Relaxed structures from a DFT study of a Ge vacancy near the interface of GeO2 on Ge(001)

They can include metastable forms and reference structures, such as a clean host or a free molecule. Learned potentials proposed many of the starting structures, and made any amorphous part.

A periodic cell (Ge247H12O126, charge -1, net moment 1 μB), relaxed in HSE06:
385
Lattice="11.3532 11.3532 0 -11.3532 11.3532 0 0.4811 -0.3806 28.5721" pbc="T T T"
O -3.226 13.397 0
O 8.137 13.397 0
H -7.046 9.307 0.083
H 4.311 9.316 0.077
O -6.364 16.206 0.146
O 5.001 16.203 0.156
O -5.55 11.902 0.576
O 5.793 11.921 0.563
O -2.781 8.244 0.824
O -2.795 19.594 0.821
O -8.209 14.191 0.855
O 3.151 14.19 0.855
H -0.199 5.444 1.043
H -0.214 16.803 1.043
Ge 2.005 7.431 1.315
Ge -1.597 9.479 1.346
Ge -4.163 12.716 1.338
Ge 7.189 12.715 1.33
Ge 2.005 18.774 1.318
Ge -1.607 20.829 1.338
Ge -7.511 9.171 1.518
Ge 3.842 9.172 1.509
Ge -9.394 13.011 1.462
Ge 1.961 13.009 1.451
Ge -7.095 15.394 1.537
Ge 4.267 15.387 1.543
Ge -1.174 4.379 1.551
Ge -1.183 15.731 1.552
Ge -3.906 7.121 1.676
Ge -3.919 18.473 1.675
Ge 0.178 8.391 2.695
Ge -8.32 11.182 2.736
Ge -2.76 11.197 2.678
Ge 3.03 11.177 2.731
Ge 8.584 11.192 2.676
Ge 0.165 19.742 2.692
Ge 0.161 2.753 2.772
Ge 2.918 5.641 2.779
Ge 0.161 14.104 2.764
Ge 2.929 16.988 2.785
Ge -5.628 8.363 2.878
Ge 5.713 8.361 2.88
Ge -5.468 14.139 2.851
Ge 5.892 14.128 2.856
Ge -2.625 5.596 3.048
Ge -2.639 16.948 3.046
Ge -1.292 12.619 4.109
Ge 10.057 12.614 4.104
Ge 1.526 4.199 4.217
Ge -9.852 9.876 4.167
Ge -4.177 9.865 4.194
Ge 1.504 9.88 4.176
Ge 7.159 9.865 4.195
Ge -6.885 12.615 4.188
Ge 4.467 12.599 4.187
Ge 1.525 15.545 4.212
Ge -4.105 4.158 4.331
Ge 4.373 6.917 4.301
Ge -1.151 7.037 4.3
Ge -4.124 15.524 4.337
Ge 4.398 18.262 4.3
Ge -1.187 18.401 4.304
Ge -2.65 2.686 5.624
Ge -8.402 8.421 5.593
Ge 2.934 8.42 5.617
Ge 8.607 8.45 5.626
Ge -2.687 8.458 5.598
Ge 0.095 11.255 5.621
Ge -8.357 14.088 5.567
Ge -2.658 14.05 5.614
Ge 3 14.075 5.559
Ge 0.089 22.603 5.611
Ge 0.189 5.582 5.725
Ge 5.827 11.244 5.698
Ge -5.513 11.259 5.679
Ge -5.575 16.901 5.742
Ge 0.177 16.944 5.697
Ge 5.822 16.899 5.738
Ge -6.956 9.811 7.027
Ge -9.803 12.679 6.986
Ge 1.547 12.685 7
Ge -1.281 15.515 7.04
Ge -1.255 4.124 7.063
Ge -4.056 7.01 7.052
Ge 1.588 7.006 7.122
Ge 7.169 7.036 7.099
Ge -1.296 9.842 7.074
Ge 4.365 9.816 7.062
Ge 10.036 9.838 7.053
Ge -4.081 12.672 7.067
Ge 7.273 12.657 7.072
Ge -6.992 15.474 7.108
Ge 4.386 15.457 7.073
Ge 1.592 18.358 7.081
Ge -8.385 11.248 8.401
Ge 2.956 11.26 8.445
Ge 0.162 14.118 8.444
Ge -2.724 16.947 8.436
Ge 0.167 2.712 8.476
Ge -2.63 5.588 8.478
Ge -5.502 8.414 8.451
Ge 0.122 8.408 8.505
Ge 8.644 11.226 8.51
Ge -2.686 11.267 8.505
Ge -5.528 14.069 8.474
Ge 5.842 14.073 8.472
Ge 3.002 16.923 8.488
Ge 0.12 19.76 8.453
Ge 2.951 5.548 8.56
Ge 5.69 8.401 8.589
Ge -4.083 4.172 9.843
Ge -9.78 9.822 9.827
Ge -6.962 12.629 9.844
Ge -1.248 1.283 9.885
Ge -6.902 6.986 9.876
Ge -4.092 9.818 9.9
Ge 1.545 9.85 9.891
Ge 7.196 9.82 9.922
Ge -1.269 12.739 9.869
Ge 4.385 12.668 9.858
Ge 1.57 15.51 9.899
Ge -4.155 15.564 9.855
Ge -1.309 18.345 9.873
Ge 1.52 4.128 9.963
Ge -1.156 6.908 9.985
Ge 4.205 7.008 10.109
Ge -2.651 2.766 11.238
Ge 0.16 11.315 11.244
Ge 3.021 2.689 11.293
Ge -5.492 5.561 11.29
Ge 5.768 5.553 11.336
Ge -8.338 8.433 11.252
Ge -2.633 8.393 11.284
Ge 8.629 8.392 11.328
Ge -5.57 11.222 11.275
Ge 5.75 11.246 11.298
Ge 11.54 11.202 11.281
Ge 3.018 14.096 11.314
Ge -2.696 14.179 11.251
Ge 0.125 16.938 11.28
Ge 0.416 5.666 11.56
Ge 2.64 8.458 11.641
Ge -1.151 9.82 12.644
Ge -4.15 12.73 12.565
Ge 7.196 12.75 12.58
Ge 1.583 18.366 12.63
Ge -1.192 4.139 12.662
Ge -4.081 6.98 12.69
Ge 7.183 6.974 12.738
Ge 10.116 9.803 12.697
Ge -9.721 12.577 12.705
Ge 1.633 12.63 12.716
Ge -1.27 15.536 12.733
Ge 4.437 15.527 12.734
Ge 4.37 4.134 12.762
Ge -6.965 9.822 12.756
Ge 4.339 9.861 12.786
Ge 0.658 8.401 13.711
Ge 2.72 5.659 13.826
Ge -2.694 11.307 13.868
Ge 8.611 11.32 13.903
Ge 0.207 2.644 14.055
Ge -2.598 5.6 14.06
Ge -5.546 8.36 14.118
Ge -5.513 14.05 14.139
Ge 0.221 14.074 14.061
Ge 5.894 14.124 14.145
Ge 2.967 16.973 14.08
Ge 0.225 19.73 14.126
Ge 5.717 8.366 14.161
Ge -2.707 16.958 14.152
Ge -8.359 11.21 14.269
Ge 3.053 11.319 14.294
Ge -0.886 6.984 15.172
Ge -3.989 9.826 15.287
Ge 7.278 9.855 15.303
Ge -1.277 12.629 15.333
Ge 1.666 4.082 15.389
Ge 10.058 12.614 15.378
Ge -4.039 4.239 15.533
Ge 4.142 6.946 15.499
Ge -4.106 15.5 15.549
Ge 1.623 15.494 15.485
Ge -1.198 18.316 15.542
Ge 1.644 9.761 15.615
Ge -6.813 12.574 15.637
Ge 4.28 18.399 15.594
Ge 4.568 12.687 15.663
Ge 1.543 21.122 15.723
Ge -2.002 8.889 16.339
Ge 9.147 8.945 16.544
Ge -0.371 10.777 16.591
Ge 0.062 5.303 16.718
Ge 10.871 10.768 16.717
Ge -2.356 2.966 16.761
Ge 5.579 5.44 16.809
Ge -2.404 14.233 16.78
Ge 5.65 16.834 16.849
Ge 3.334 3.005 16.872
Ge -5.285 11.09 16.881
Ge 6.05 11.162 16.903
Ge 3.345 14.426 16.911
Ge -0.017 16.628 16.876
Ge 2.986 8.37 17.239
O -1.249 4.238 17.252
O -1.261 15.452 17.304
Ge 2.949 19.747 17.271
O 4.498 4.203 17.486
O 4.504 15.64 17.498
H -4.409 11.946 17.798
H 6.969 11.983 17.807
O -2.671 8.37 17.905
H 0.644 5.822 18.013
O 6.302 6.447 18.094
O -4.986 6.418 18.168
O 8.425 8.791 18.164
O -0.314 11.495 18.224
H 0.58 16.998 18.214
O 2.518 2.444 18.343
O -2.864 13.502 18.333
O 8.528 13.586 18.307
Ge -6.634 9.708 18.371
Ge 4.719 9.726 18.354
O 10.801 11.457 18.362
O 2.554 13.852 18.385
O 2.183 7.446 18.609
O 2.104 18.771 18.568
O -7.363 11.062 19.247
O 3.954 11.051 19.247
O -0.668 18.809 19.344
O -0.549 7.371 19.501
Ge -2.051 8.272 19.519
O -4.586 15.27 19.543
O -5.793 8.736 19.598
O 5.548 8.748 19.588
O 6.753 15.256 19.556
Ge -4.96 7.21 19.716
Ge 6.344 7.201 19.671
Ge -2.155 19.701 19.653
O 1.1 21.042 19.699
O 1.144 9.694 19.753
Ge -0.23 10.763 19.791
Ge -3.095 14.374 19.817
Ge 8.269 14.4 19.813
Ge 0.966 19.31 19.793
Ge 1.068 7.961 19.863
Ge 11.072 10.738 19.913
Ge 2.607 2.933 20.009
Ge 2.632 14.317 20.058
O -1.723 4.044 20.219
O 3.852 4.122 20.244
O -1.68 9.854 20.18
O -1.706 15.347 20.189
O 3.869 15.517 20.302
O 1.115 3.719 20.412
O 7.949 7.395 20.383
O -3.346 7.481 20.355
O 9.713 9.789 20.508
O 1.138 15.094 20.475
Ge -5.851 15.759 20.666
Ge 5.529 15.768 20.709
O -5.664 6.138 20.921
O 5.599 6.132 20.85
Ge -7.367 11.572 20.898
Ge 3.988 11.568 20.894
O 0.12 12.035 20.896
O 0.169 0.657 20.974
O -8.477 12.9 21.028
O 2.889 12.905 21.042
O 8.046 13.262 21.115
O -3.329 13.278 21.15
Ge -0.367 3.887 21.298
O -5.758 12.068 21.345
O 5.607 12.062 21.316
Ge -0.38 15.212 21.309
O 1.367 7.542 21.534
O 1.246 18.872 21.459
O -7.821 10.227 21.897
O 3.537 10.225 21.899
O -0.366 5.382 22.143
Ge -4.79 13.292 22.104
Ge 6.593 13.266 22.084
O -5.478 14.898 22.141
O 5.909 14.875 22.163
O -0.43 16.708 22.156
O -0.638 2.71 22.547
O -0.662 14.023 22.542
Ge -0.084 1.069 22.643
O -5.657 8.405 22.588
O 5.691 8.385 22.591
Ge -0.087 12.384 22.587
Ge 0.483 6.717 22.809
Ge 0.441 18.051 22.785
Ge -6.907 9.499 23.183
Ge 4.446 9.49 23.18
O -1.21 11.237 23.211
O 10.104 11.321 23.268
O 3.408 2.858 23.644
O -0.874 7.532 23.614
O 1.318 12.326 23.624
O 3.38 14.233 23.614
O -0.892 18.875 23.613
O 1.317 0.984 23.678
O -3.63 6.427 23.698
O -4.392 12.916 23.741
O 7.003 12.876 23.715
O -3.64 17.768 23.718
Ge -5.22 7.172 23.773
Ge 6.128 7.168 23.791
O 1.731 17.618 23.884
H 3.902 3.587 24.029
O 4.687 6.145 24.008
O 1.73 6.266 23.95
H 3.899 14.923 24.035
O 4.688 17.503 23.978
O -8.095 8.627 24.115
O 3.265 8.63 24.13
O -6.292 10.819 24.143
O 5.073 10.815 24.126
Ge 2.105 2.233 24.606
Ge -2.097 6.718 24.598
Ge 3.211 6.951 24.596
O -3.407 10.402 24.589
O 7.952 10.378 24.631
Ge -4.775 11.481 24.642
Ge 6.589 11.464 24.638
Ge 2.085 13.578 24.568
Ge -2.106 18.066 24.612
Ge 3.203 18.297 24.56
O 0.972 3.516 24.909
Ge -1.793 11.071 24.855
Ge 9.556 11.07 24.909
O 0.94 14.847 24.887
O -1.31 5.246 25.125
O -1.318 16.598 25.14
O -5.296 8.224 25.176
O 6.056 8.234 25.183
O -0.913 9.793 25.627
O 10.483 9.78 25.603
H -1.782 12.373 25.631
H 9.546 12.333 25.746
Ge -0.117 4.309 25.995
O -2.615 7.617 26.018
O -8.56 12.863 26.034
O 2.786 12.861 25.994
Ge -0.124 15.647 25.993
O -2.615 18.98 26.025
O 3.095 6.737 26.326
O -4.916 12.021 26.296
O 6.425 12.027 26.282
O 3.081 18.066 26.288
Ge -4.247 8.003 26.534
Ge 7.106 8.014 26.541
O -9.654 10.192 26.506
O 1.677 10.216 26.482
O -0.981 3.025 26.82
O -0.99 14.368 26.823
O 0.472 7.75 26.946
Ge 0.171 9.459 26.921
Ge 0.182 20.796 26.922
O 0.473 19.086 26.955
Ge -8.689 11.502 27.096
Ge 2.657 11.514 27.074
O 0.862 5.119 27.203
O 0.871 16.45 27.193
O -4.943 6.605 27.294
O 6.409 6.612 27.293
O 4.2 10.781 27.438
Ge 1.743 17.968 27.44
Ge 1.735 6.635 27.451
O -4.448 9.447 27.491
O 6.9 9.459 27.496
O -7.142 10.775 27.452
Ge 5.936 10.94 27.544
Ge -5.406 10.929 27.553
O -3.255 4.337 27.693
O -3.262 15.691 27.693
Ge -2.001 3.233 28.238
Ge -2.01 14.584 28.239
O -0.531 21.26 28.45
Ge -4.41 5.416 28.461
O -0.514 9.915 28.464
O -9.553 12 28.524
O 1.801 12.021 28.505
Ge -4.419 16.77 28.458

A periodic cell (Ge247H12O126, charge -2), relaxed in HSE06:
385
Lattice="11.3532 11.3532 0 -11.3532 11.3532 0 0.4811 -0.3806 28.5721" pbc="T T T"
O 8.133 13.389 0.002
H -7.067 9.309 0.078
H 4.298 9.318 0.075
O -6.372 16.202 0.144
O 4.984 16.206 0.152
O -5.566 11.907 0.575
O 5.792 11.911 0.561
O -2.798 8.241 0.822
O 3.139 14.189 0.848
O -2.801 19.592 0.814
O -8.218 14.191 0.855
H -0.216 5.445 1.04
H -0.229 16.805 1.037
Ge 1.998 7.432 1.321
Ge -1.612 9.479 1.339
Ge -4.176 12.719 1.336
Ge 7.183 12.71 1.334
Ge 1.989 18.776 1.314
Ge -1.614 20.825 1.343
Ge 1.951 13.008 1.449
Ge -7.527 9.172 1.514
Ge 3.833 9.174 1.51
Ge -9.405 13.012 1.464
Ge -7.105 15.394 1.537
Ge 4.253 15.387 1.54
Ge -1.195 15.733 1.55
Ge -1.187 4.379 1.557
Ge -3.921 7.12 1.68
Ge -3.927 18.475 1.673
Ge 0.165 8.393 2.692
Ge -8.334 11.182 2.738
Ge -2.774 11.199 2.673
Ge 3.02 11.177 2.733
Ge 8.576 11.188 2.679
Ge 0.154 19.739 2.696
Ge 0.15 2.753 2.776
Ge 2.908 5.64 2.782
Ge 0.148 14.103 2.759
Ge 2.909 16.988 2.777
Ge -5.646 8.364 2.876
Ge 5.704 8.36 2.879
Ge -5.479 14.14 2.853
Ge 5.88 14.127 2.852
Ge -2.652 16.948 3.045
Ge -2.639 5.597 3.052
Ge -1.306 12.621 4.105
Ge 10.045 12.612 4.104
Ge 1.515 4.2 4.221
Ge -4.193 9.869 4.189
Ge 1.491 9.88 4.176
Ge 7.15 9.862 4.198
Ge -6.898 12.615 4.189
Ge 4.458 12.598 4.188
Ge 1.512 15.543 4.21
Ge 1.487 21.23 4.169
Ge -4.121 4.155 4.331
Ge 4.363 6.918 4.302
Ge -1.164 7.04 4.3
Ge -4.136 15.525 4.339
Ge 4.37 18.263 4.292
Ge -1.198 18.397 4.306
Ge -2.663 2.683 5.621
Ge 2.922 8.419 5.618
Ge 8.598 8.446 5.629
Ge -2.706 8.462 5.591
Ge 0.079 11.257 5.616
Ge -8.368 14.088 5.57
Ge -2.67 14.052 5.615
Ge 2.986 14.072 5.558
Ge 2.936 19.779 5.598
Ge 0.079 22.604 5.614
Ge 0.176 5.583 5.726
Ge 5.817 11.24 5.7
Ge -5.525 11.261 5.681
Ge -5.586 16.902 5.745
Ge 0.165 16.941 5.7
Ge 5.789 16.896 5.722
Ge 1.533 1.334 6.991
Ge -4.098 7.011 7.022
Ge -6.974 9.821 7.032
Ge 1.537 12.68 6.997
Ge -1.29 15.512 7.045
Ge -1.273 4.123 7.059
Ge 1.574 7.009 7.124
Ge 7.161 7.034 7.103
Ge -1.31 9.843 7.067
Ge 4.356 9.812 7.064
Ge 10.026 9.837 7.055
Ge -4.093 12.676 7.071
Ge 7.262 12.653 7.073
Ge -7.006 15.477 7.111
Ge 4.372 15.451 7.073
Ge 1.58 18.358 7.084
Ge -2.686 5.59 8.432
Ge -5.519 8.419 8.445
Ge 2.937 11.246 8.446
Ge -8.394 11.267 8.41
Ge 0.154 14.111 8.444
Ge -2.733 16.945 8.444
Ge 0.16 2.726 8.483
Ge 0.091 8.401 8.499
Ge 8.637 11.225 8.514
Ge -2.697 11.268 8.503
Ge -5.537 14.076 8.48
Ge 5.825 14.062 8.475
Ge 2.991 16.921 8.489
Ge 0.113 19.764 8.46
Ge 2.932 5.545 8.563
Ge 5.681 8.393 8.594
Ge -4.097 4.167 9.833
Ge -9.786 9.833 9.832
Ge -1.222 6.878 9.927
Ge -6.912 6.987 9.874
Ge -4.113 9.823 9.897
Ge 1.535 9.826 9.891
Ge 7.19 9.814 9.925
Ge 4.373 12.649 9.859
Ge 10.096 12.643 9.883
Ge -6.985 12.662 9.863
Ge -1.272 12.729 9.873
Ge 1.564 15.503 9.901
Ge -4.162 15.564 9.869
Ge -1.316 18.345 9.878
Ge 1.473 4.169 9.985
Ge 4.2 6.994 10.111
Ge -2.656 2.773 11.24
Ge 0.152 11.294 11.243
Ge 0.186 -0.133 11.287
Ge 3.008 2.744 11.315
Ge -5.5 5.559 11.283
Ge -8.343 8.441 11.253
Ge -2.645 8.39 11.256
Ge 8.626 8.392 11.337
Ge -5.58 11.239 11.271
Ge 5.74 11.229 11.307
Ge 3.012 14.084 11.315
Ge -2.699 14.169 11.254
Ge 0.12 16.933 11.281
Ge 5.758 5.544 11.358
Ge 0.374 5.786 11.527
Ge 2.628 8.423 11.641
Ge -1.177 4.171 12.617
Ge -1.139 9.779 12.643
Ge -4.145 12.72 12.578
Ge 7.19 12.748 12.571
Ge 1.58 18.368 12.626
Ge 1.633 1.25 12.709
Ge -4.086 6.982 12.676
Ge 10.117 9.811 12.695
Ge 1.629 12.612 12.712
Ge -1.273 15.53 12.737
Ge 4.435 15.52 12.73
Ge 4.349 4.176 12.83
Ge 7.179 6.974 12.75
Ge -6.967 9.834 12.756
Ge 4.334 9.829 12.79
Ge 0.688 8.325 13.672
Ge 2.741 5.796 13.855
Ge -2.681 11.282 13.852
Ge 8.622 11.34 13.902
Ge -2.603 5.592 14.035
Ge 0.232 2.704 14.051
Ge -5.546 8.363 14.109
Ge -5.508 14.053 14.136
Ge 0.222 14.062 14.057
Ge 5.892 14.117 14.146
Ge 2.966 16.972 14.072
Ge 0.224 19.733 14.124
Ge 5.728 8.364 14.194
Ge -2.709 16.952 14.161
Ge -8.353 11.231 14.269
Ge 3.052 11.297 14.29
Ge -0.888 6.966 15.146
Ge -3.984 9.818 15.285
Ge 7.293 9.873 15.302
Ge -1.267 12.604 15.325
Ge 1.717 4.138 15.389
Ge 10.083 12.644 15.358
Ge -4.034 4.237 15.525
Ge 1.624 15.491 15.475
Ge -1.199 18.32 15.544
Ge 4.206 6.92 15.57
Ge 1.656 9.71 15.589
Ge -6.81 12.594 15.65
Ge -4.098 15.488 15.566
Ge 4.281 18.398 15.584
Ge 4.562 12.672 15.659
Ge 1.552 21.128 15.711
Ge -1.992 8.868 16.319
Ge 9.159 8.962 16.545
Ge -0.346 10.746 16.569
Ge 0.067 5.308 16.71
Ge 10.887 10.789 16.7
Ge -2.345 2.97 16.758
Ge -2.384 14.216 16.772
Ge 5.65 16.83 16.837
Ge 3.343 3.033 16.892
Ge 5.633 5.444 16.868
Ge -5.281 11.093 16.869
Ge 6.053 11.161 16.91
Ge 3.345 14.422 16.901
Ge -0.012 16.625 16.868
O -1.234 4.234 17.262
Ge 3.004 8.364 17.251
O -1.233 15.428 17.303
Ge 2.955 19.748 17.262
O 4.518 4.216 17.522
O 4.507 15.634 17.489
H -4.4 11.932 17.796
H 6.961 11.998 17.814
O -2.636 8.301 17.882
H 0.609 5.873 18.005
O -5.001 6.419 18.164
O 6.422 6.377 18.176
O 8.44 8.807 18.169
O -0.247 11.469 18.201
H 0.585 16.999 18.206
O 10.844 11.486 18.346
O -2.832 13.48 18.332
O 8.537 13.59 18.308
O 2.549 2.458 18.375
Ge -6.63 9.715 18.361
Ge 4.725 9.717 18.363
O 2.551 13.856 18.379
O 2.184 7.467 18.635
O 2.119 18.765 18.566
O -7.354 11.068 19.247
O 3.97 11.048 19.261
O -0.654 18.824 19.346
Ge -2.047 8.265 19.507
O -0.542 7.373 19.564
O -5.794 8.742 19.595
O 5.55 8.722 19.593
O -4.592 15.21 19.555
O 6.768 15.269 19.559
Ge -4.964 7.215 19.707
Ge 6.388 7.2 19.712
Ge -2.131 19.733 19.657
O 1.132 21.046 19.676
Ge -0.233 10.768 19.781
Ge -3.08 14.347 19.813
Ge 8.279 14.404 19.812
Ge 0.983 19.316 19.785
Ge 1.079 7.966 19.898
O 1.142 9.702 19.851
Ge 11.117 10.758 19.891
Ge 2.639 2.953 20.035
Ge 2.631 14.318 20.049
O -1.703 9.873 20.123
O -1.708 4.039 20.229
O -1.71 15.348 20.188
O 3.867 4.159 20.289
O -3.351 7.49 20.347
O 3.877 15.508 20.297
O 7.981 7.455 20.433
O 1.14 3.723 20.451
O 9.752 9.826 20.495
O 1.145 15.106 20.477
Ge -5.823 15.749 20.691
Ge 5.534 15.776 20.703
O -5.667 6.145 20.917
O 5.677 6.117 20.906
Ge -7.343 11.573 20.898
Ge 3.983 11.572 20.903
O 0.064 12.065 20.877
O 0.233 0.661 20.965
O 2.871 12.902 21.035
O -8.42 12.924 21.055
O 8.041 13.266 21.115
O -3.294 13.254 21.155
Ge -0.357 3.877 21.313
O 5.597 12.074 21.335
Ge -0.379 15.223 21.301
O -5.725 12.036 21.355
O 1.252 18.892 21.459
O 1.395 7.505 21.557
O -7.814 10.231 21.896
O 3.532 10.236 21.916
Ge -4.758 13.267 22.105
Ge 6.591 13.281 22.086
O -0.433 16.728 22.136
O -0.365 5.356 22.187
O -5.452 14.87 22.158
O 5.911 14.89 22.163
O -0.645 2.682 22.542
Ge -0.045 1.056 22.634
O -5.654 8.405 22.59
O 5.684 8.388 22.588
Ge -0.115 12.396 22.575
O -0.654 14.047 22.55
Ge 0.489 6.701 22.827
Ge 0.443 18.061 22.776
Ge -6.906 9.499 23.181
Ge 4.446 9.494 23.189
O -1.245 11.256 23.203
O 10.166 11.28 23.253
O -0.871 7.527 23.619
O 1.289 12.317 23.616
O 3.371 14.206 23.608
O -0.889 18.88 23.616
O 1.356 0.996 23.67
O 3.412 2.908 23.664
O -3.629 6.428 23.706
O -4.36 12.89 23.743
O 6.997 12.894 23.72
O -3.639 17.766 23.707
Ge -5.221 7.172 23.775
Ge 6.128 7.165 23.779
O 1.731 17.617 23.873
O 4.687 6.146 24.014
O 1.727 6.263 23.984
H 3.881 14.906 24.025
O 4.687 17.502 23.975
H 3.915 3.62 24.068
O -8.095 8.626 24.113
O 3.267 8.631 24.14
O -6.289 10.814 24.148
O 5.077 10.815 24.138
Ge 2.114 2.254 24.611
Ge -2.097 6.722 24.607
Ge 3.214 6.953 24.609
O -3.403 10.382 24.615
O 7.962 10.392 24.591
Ge -4.769 11.467 24.649
Ge 6.595 11.473 24.632
Ge 2.069 13.56 24.56
Ge -2.106 18.061 24.603
Ge 3.201 18.295 24.556
O 0.942 3.504 24.902
Ge -1.791 11.064 24.857
Ge 9.566 11.075 24.882
O 0.949 14.846 24.896
O -1.319 16.588 25.121
O -1.322 5.252 25.152
O -5.302 8.222 25.18
O 6.066 8.233 25.172
O -0.872 9.792 25.593
O 10.441 9.782 25.632
H -1.78 12.356 25.649
H 9.557 12.359 25.687
Ge -0.122 4.308 26.004
O -2.616 7.635 26.018
O 2.767 12.833 25.983
O -8.552 12.889 26.043
Ge -0.13 15.644 25.989
O -2.617 18.96 26.025
O 3.101 6.745 26.34
O -4.922 12.017 26.298
O 6.446 12.023 26.283
O 3.077 18.057 26.283
Ge -4.252 8.005 26.537
Ge 7.105 8.004 26.536
O -9.681 10.234 26.476
O 1.698 10.171 26.51
O -0.987 3.025 26.829
O -0.999 14.368 26.819
Ge 0.17 9.44 26.918
O 0.485 19.102 26.928
Ge 0.178 20.809 26.922
O 0.457 7.729 26.951
Ge -8.697 11.519 27.092
Ge 2.657 11.496 27.075
O 0.88 5.104 27.202
O 0.852 16.461 27.189
O -4.941 6.598 27.287
O 6.398 6.609 27.289
O -7.157 10.775 27.442
O 4.21 10.782 27.426
Ge 1.737 17.973 27.435
Ge 1.736 6.629 27.459
O -4.463 9.445 27.498
O 6.905 9.452 27.488
Ge 5.945 10.934 27.54
Ge -5.42 10.929 27.555
O -3.271 4.326 27.699
O -3.27 15.694 27.686
Ge -2.011 3.229 28.247
Ge -2.021 14.587 28.236
O -0.544 9.907 28.444
Ge -4.421 5.412 28.464
O -9.562 12.004 28.523
O 1.799 12.011 28.501
Ge -4.428 16.769 28.457
O -0.514 21.255 28.464
O -2.76 13.02 28.567
